Computed values

Compound  Space group  Case  Functional  Remark  Result
beta-Si$_{3}$N$_{4}$  -  pair made of Mg incorporated on the Si sublattice and a N-site vacancy, charge -1, Cs symmetry, local vibrational mode: the highest of 2, mostly of atoms other than the defect's Mg  PBEsol at r2SCAN's lattice  -  harmonic frequency 1180 1/cm
hexagonal YAl$_{3}$  P6$_{3}$/mmc  -  PBEsol  not checked against measurements  Schottky defect formation energy per formula unit, non-interacting defects 6.70 eV; antisite pair formation energy (non-interacting defects) 4.10 eV; E$_{FP}$(Al) for a non-interacting vacancy and interstitial 4.88 eV; E$_{FP}$(Y) for a non-interacting vacancy and interstitial 6.53 eV
step Al(C$_{2}$H$_{5}$)* + H* ⟶ C$_{2}$H$_{6}$* + Al* on the mixed Al/Sc-terminated Al$_{3}$Sc(111) slab  -  -  r2SCAN+rVV10//rev-vdW-DF2  this method puts whole depositions too far uphill  reaction energy for separately adsorbed reactants and products 0.18 eV
gas-phase ion-pair formation e⁻ + SiH2(nPr) → SiH2⁻ + nPr⁺ (rearranged) + e⁻  -  -  CCSD(T)//ωB97X-D3(BJ)  not checked against measurements  thermodynamic energy threshold E$_{thr}$ at 0 K 8.81 eV
Cu_6 on H-terminated Ge(100)-(2×1), one H per dimer atom  -  lowest-energy structure found, unreacted with the surface  HSE06+D3(BJ)//r2SCAN+rVV10  the same calculation in r2SCAN+rVV10 missed its lab check; an atom lies within the surface; includes the cost of raising sunken adatoms to the surface; a larger cell may hold a lower, longer shape; rests on an intact structure that is metastable against reacting with the surface; the program warned about an electronic state  E$_{b}$/n relative to isolated adatoms (positive = attractive) 0.87 eV
zinc-blende AlP  F-43m  Be on Al's site, charge -1, no free-carrier scattering, 1e20 defects/cm³  HSE06 (partly with r2SCAN force constants) + T-matrix and Boltzmann transport  the same calculation in r2SCAN missed its lab check on dopants that give free carriers  average phonon-defect relaxation rate 1/τ at 1 THz, mass mismatch only 0.015 ns⁻¹; average phonon-defect relaxation rate 1/τ at 1.5 THz, mass mismatch only 0.078 ns⁻¹; average phonon-defect relaxation rate 1/τ at 2 THz, mass mismatch only 0.27 ns⁻¹; average phonon-defect relaxation rate 1/τ at 3 THz, mass mismatch only 1.8 ns⁻¹; average phonon-defect relaxation rate 1/τ at 4 THz, mass mismatch only 9.1 ns⁻¹; average phonon-defect relaxation rate 1/τ at 6 THz, mass mismatch only 43 ns⁻¹
clean monoclinic HfO$_{2}$($\bar{1}$11) surface  -  Cl atom (bonded to Si, and to Hf of the surface; one of 2 alike) of intact adsorbed SiCl4, adsorption density 0.76 nm⁻²  PBEsol ΔSCF on r2SCAN+rVV10 geometries  its lab check passed, but had no case like this; at best metastable, as a reacted form is lower  Cl 2p3/2 XPS binding energy referred to the vacuum level of the surface before adsorption and calibrated to a single measured peak 204.43 eV
low quartz (SiO$_{2}$)  -  vanadium incorporated on the Si sublattice, q = -1, S = 1, approximate C2 symmetry  PBEsol on HSE06 geometries  -  N↑ − N↓ summed over all O atoms 0.20 electrons; N↑ − N↓ summed over all Si atoms 0.03 electrons; N↑ − N↓ summed over all V atoms 1.77 electrons
elementary step Mo(HI)(NH)* → Mo(NH)* + HI* on the Mo/N termination of β-Mo$_{2}$N(001)  -  -  rev-vdW-DF2  -  length of the breaking Mo-I bond in the transition state 3.19 angstrom; modulus of the imaginary harmonic frequency of the transition structure on a rigid slab 45 1/cm; q$_{ads}$(TS), net Bader charge -0.41 e; E$_{ZPE}$(TS) − E$_{ZPE}$(IS) -0.04 eV
reaction 2 Ni(tmeda)Cl2(g) + 8/7 SiH3CH3(g) → Ni2Si(s) + 2 tmeda(g) + 1/7 SiCl4(g) + 8/7 CH3(g) + 24/7 HCl(g)  -  tmeda: tetramethylethylenediamine  RPBE//rev-vdW-DF2  this method missed its lab check, putting depositions too far uphill  reaction energy without zero-point or thermal corrections 1.03 eV; reaction free energy at 200 °C with each gas at 1 bar -2.00 eV; reaction free energy at 300 °C with each gas at 1 bar -2.55 eV; reaction free energy at 400 °C with each gas at 1 bar -3.11 eV
amorphous In-Zn oxide (In:Zn = 1:2)  -  O atom (of those within 4 Å) whose 1s level changes most at interstitial H (charge -1)  LAK ΔSCF on r2SCAN geometries  not checked against measurements; a learned potential made the glass; some sites may ionize in a larger cell; some sites aren't minima in HSE06; some sites include a lasting rearrangement of the glass; most sites probably have a lower form  1σ of the O 1s CLS (N = 8 sites) 0.30 eV
gaseous [In(OH)3]2  -  -  PBE0-D3(BJ)  -  shortest In–O bond distance between the central atom and a ligand 1.977 angstrom; longest In-O bond length, centre to ligand 2.138 angstrom; q$_{IAO}$ of the central In 1.40 e; Q$_{Bader}$ of the central In 1.91 e; M···M distance (M = central atom) 3.312 angstrom